Simulation summary

Q: What does LAK on r²SCAN geometries give for an O atom (bonded to 1 Ga and 2 Zn; 2.49 Å from the defect) at an O vacancy holding two H (charge +2; as one H on metal and a hydroxyl; the missing O was bonded to 2 In, 1 Ga and 1 Zn; nearest metals In at 2.0 Å, Zn at 2.1 Å, Ga at 2.3 Å, In at 2.8 Å and Zn at 3.2 Å) in non-crystalline InGaZnO4 (remark: such values missed their lab check; a learned potential made the glass)?
A: The C_Q(¹⁷O) is 5.35 MHz.